Calculated properties

Q: What does r2SCAN give for the (001) facet of ZrIrGa2 (Cmcm, no. 63) (slab thickness = 12.8 Å)?
A: The work function is 4.3 eV.

Q: What does LDA give for the (100) facet of In5PAs2Sb2 (Imm2, no. 44) (slab thickness = 8.8 Å)?
A: The electron affinity is 4.1 eV.

Task: estimate the N12-SX result for the (110) facet of CsAlSe2 (Ama2, no. 40) (slab thickness = 11.0 Å).
Answer: theoretical band gap 3.3 eV

Q: What does LDA give for neutral Hf_Ga in Hf2GaC (R3m, no. 160) (28-atom cell, chemical potentials of the pure elements) (remark: doubtful: it includes the strain energy of another functional's geometry)?
A: The defect formation energy is 1.7 eV.

Task: estimate the PET-OMAD-S (machine-learned potential) result for K4InBr5 (I4/m, no. 87).
Answer: bulk modulus 16 GPa

Task: estimate the PBEsol result for the (100) surface of CaZn2AlSi (Imm2) (12.0 Å film).
Answer: surface energy 1.1 J/m2

When undoped Zn2SiO4 (willemite, R-3) is measured, the band gap is 5.4 eV.
Task: estimate the DD-RSH-CAM result for Te_Zn in Zn2SiO4 (I-42d, no. 122) (1 out of 8) (remark: doubtful).
Answer: theoretical widest gap near the Fermi level 4.127 eV

Q: What does r²SCAN+D3(BJ)-ATM give for the (100) facet of Nb2WTiO8 (Cmmm, no. 65) (slab thickness = 3.4 Å) (remark: doubtful)?
A: The density of states within about 0.2 eV of the Fermi level is 0.506 states/eV per atom.